With DFT-r2SCAN, we obtain for Nb_Ni in a-Ni55W45 (site-averaged) (remark: not checked against measurements; a learned potential made the glass; only 1 site gave a value; sites were chosen for an easy hop of the host's atom) an Em into a neighbouring V_Ni of 0.08 eV.